DFT results

According to GGA-PBEsol, CoCu₄La₂Ni₅ (#65) has a density of states within about 0.4 eV of the Fermi level of 0.811 states/eV per atom, a spin polarisation near the Fermi level of -23.74 %, a largest spin moment on one atom of 0.922 μB and an energy of mixing from LaNi3Cu2 and LaCo3Cu2 in the P6/mmm structure of 14.10 meV/atom.
According to LAK, GeInSb₂ (#166) has a volume of 28 Å³ per atom.
At the HSE level, ordered Ba₀.₅Ca₀.₅Te (#160) shows a calculated band gap of 2.3 eV.
According to optB88-vdW, AgAu₄Sb₃Sr₂ (#115) has a density of states within about 0.2 eV of the Fermi level of 0.313 states/eV per atom.
According to GGA-PBEsol, MgZnCd2S3Se (Cm) has a static permittivity of 9.
According to r²SCAN+SOC, LiZn₃Zr₄ (#123) has a density of states within about 0.2 eV of the Fermi level of 0.646 states/eV per atom.
At the r²SCAN level, Sc4PAsBi2 (P2/m) shows a density of states within about 0.2 eV of the Fermi level of 0.220 states/eV per atom.
According to r²SCAN+rVV10, SrCuGe2 (R-3m) has a calculated band gap of 0.0 eV.
According to SCAN+rVV10, strontium aluminum niobate (#123) has a volume of 12 Å³ per atom.
According to GGA-PBEsol, As₄CdGa₂Pb (#121) has a volume of 26 Å³ per atom.
According to MACE-MPA-0 (machine-learned potential), ordered YTiSi₀.₇₅Ge₀.₂₅ (#107) has a volume of 20 Å³ per atom.
According to PET-MAD-S 1.6 (machine-learned potential), Ge₇Si₄Sn₃ (#160) has a shear modulus (Hill average) of 35.06 GPa, a Young's modulus (Hill average) of 88.85 GPa, an elastic constant C11 of 113.4 GPa, an elastic constant C12 of 40.82 GPa, an elastic constant C13 of 33.55 GPa and an elastic constant C33 of 130.3 GPa.
At the PET-OMat-S (machine-learned potential) level, HfNSc₂ (#71) (-1.2% (001) biaxial strain) shows a volume of 18 Å³ per atom.
According to r²SCAN+SOC, RhV₄ (#87) has a density of states within about 0.2 eV of the Fermi level of 0.696 states/eV per atom.
At the HSE level, RbNa2F3 (Immm) shows a volume of 16 Å³ per atom.
According to r²SCAN, MgHg2Zn2Se5 (I-4m2) (remark: without LO-TO splitting) has a top optical phonon of 316 cm⁻¹.
According to r²SCAN+rVV10+SOC, V2S3Se (Pm) has a density of states within about 0.2 eV of the Fermi level of 0.357 states/eV per atom, a largest spin moment on one atom of 1.210 μB and a largest orbital moment on one atom, in size of 0.018 μB.
At the PBEsol+DMFT level, NiSc2S4 (C2/m) (remark: not the ground state) shows a largest lasting moment of a d shell in the paramagnet of 1.817 μB and a largest instantaneous moment of a d shell of 1.875 μB.
At the GGA-PBEsol level, ordered In₀.₅Al₀.₅Pb (#123) shows an elastic constant C13 of 41.42 GPa, an elastic constant C33 of 54.20 GPa, an elastic constant C44 of 15.38 GPa, a Poisson's ratio (Hill average) of 0.395, a longitudinal speed of sound in a polycrystal of 2.614 km/s and a transverse speed of sound in a polycrystal of 1.090 km/s.
At the GGA-PBEsol level, NbRuSi (#187) (remark: without LO-TO splitting) shows a top optical phonon of 372 cm⁻¹.
According to Stillinger-Weber (force field), ordered HgS₀.₂₅Se₀.₇₅ (#8) (remark: without LO-TO splitting) has a top optical phonon of 333 cm⁻¹.
According to r²SCAN+D3(BJ)-ATM, O₆PtSSr (#149) has a static permittivity of 9.
At the PET-MAD-S 1.6+D3(BJ) (machine-learned potential) level, ordered RbCd₀.₅Zn₀.₅Bi (#187) (remark: without LO-TO splitting) shows a top optical phonon of 159 cm⁻¹.
According to PBEsol+DMFT, Ru₃W₅ (#6) has a largest lasting moment of a d shell in the paramagnet of 0.101 μB, a largest instantaneous moment of a d shell of 1.551 μB and a mass enhancement of the quasiparticles of 1.086.